triclinic Rb2Au2I3Cl3 (P1) was studied in revTPSS (remark: doubtful: it includes the strain energy of another functional's geometry), where its mixing enthalpy with respect to C2/m RbAuI3 and C2/m RbAuCl3 equals 3.402 meV/atom.